## AgHS(110) surface (#40), 8.6 Å film
hybrid DFT (HSE06) results
valence band maximum below the vacuum level: 6.10 eV